formula  space group  system  experiment  theory  remark  calculated band gap [eV]
Fe6Co5Ni  Cmmm  (010) face, 5.9 Å slab  -  DFT-PBEsol  -  0.00
InGaSe2  R3m  sheet, 1 layer  -  DFT (LDA)  -  1.68
lithium borocarbide  P6_3/mmc  (11-20) face, 5.5 Å slab  -  PBE0@PBE  -  1.99
sodium metaniobate  R3c  (11-20) face, 10.8 Å slab  bulk NaNbO3 (perovskite, Pbcm): band gap = 3.3 eV  DFT-PBE  -  2.59
CsRb3WSeO6  P3  -  -  DFT (LDA)  -  2.34
Au2O3  Fdd2  (010) surface, 6.4 Å film  -  PBE+D4  doubtful: the gap is so narrow that the bands may be crossed or inverted  0.14
ordered Rb0.5Li0.5F  C2/c  (001) face, 3.9 Å slab  -  HSE06@PBE  -  6.98
ordered InSe0.5S0.5  P6_3mc  nanosheet, 3 monolayers  -  HSE06@PBE  -  1.55
diniobium pentoxide  P2_1/m  nanosheet, number of layers: 1  bulk Nb2O5 (amorphous): band gap = 3.4 eV  HSE06@PBE  -  4.82
fluorite-type platinum dialuminide  -  (110) face, 4.2 Å slab  bulk PtAl2 (Fm-3m): band gap = 0 eV (a metal, no gap)  rSCAN  -  0.00
CuSe2  Pnnm  (100) surface, 9.9 Å film  bulk CuSe2 (phase not stated): band gap = 0 eV (a metal, no gap)  DFT-PBEsol  -  0.00
Bi2Sb2Te5Se  Cm  -  -  DFT-HSE06  -  0.39